Calculated properties

MgPbSn2O6 [R3], N-on-O substitution (3-fold site), 1 of 18 replaced
functional: SevenNet-l3i5 (machine-learned potential)
ΔE_sub: 3.8 eV

Cd6SSe5 [P3m1], neutral Cd-site vacancy (site 2 of 6), 36-atom cell, chemical potentials of the pure elements
functional: DFT (PBEsol)
E_form: 3.3 eV

(11-20)-oriented InBP2 surface [P3m1], 5.4 Å thin film
functional: DFT (PBE)
remark: doubtful: it includes the strain energy of another functional's geometry
surface energy σ: 0.2 J m⁻²

1T-HfS2 [P-3m1]
functional: PBE0@PBE
computed direct gap E_g,dir: 3.452 eV